Simulation summary

1. tetragonal BaAgTeF (space group P4/nmm, No. 129): MPB, on r²SCAN with the gap of HSE06 minimum center-to-center spacing of two waveguides at a wavelength of 633 nm 671 nm
2. orthorhombic niobium oxynitride (space group Pbca, No. 61): MPB, on r²SCAN+rVV10 with the gap of HSE06 minimum center-to-center spacing of two waveguides at a wavelength of 633 nm 496 nm
3. monoclinic TlBiO₂ (space group C2/c, No. 15): MPB, on r²SCAN with the gap of HSE06 minimum center-to-center spacing of two waveguides at a wavelength of 633 nm 761 nm
4. LiNbO3-type zinc metatitanate: MPB, on r²SCAN+rVV10 with the gap of HSE06 minimum center-to-center spacing of two waveguides at a wavelength of 633 nm 837 nm